{"compound": "Na2GeBr4", "space_group": "Cmmm, no. 65", "method": "r²SCAN+rVV10", "rigidity modulus [GPa]": 11, "Young's modulus [GPa]": 27}
{"compound": "mercury cadmium fluoride HgCd2F6", "space_group": "I4/mmm, no. 139", "method": "r2SCAN", "rigidity modulus [GPa]": 29, "Young's modulus [GPa]": 80}